[DFT (r2SCAN)] Mg3WN4 in No. 6: shear modulus = 66 GPa, Young's modulus = 169 GPa
[DFT (r2SCAN)] Al7Si4As7 in P3m1: shear modulus = 48 GPa, Young's modulus = 121 GPa
[r2SCAN+rVV10] La12Bi3PdSe8 in No. 12: shear modulus = 33 GPa, Young's modulus = 86 GPa
[DFT (r2SCAN)] α-NaFeO2-type SrHfN2 in R-3m: shear modulus = 123 GPa, Young's modulus = 297 GPa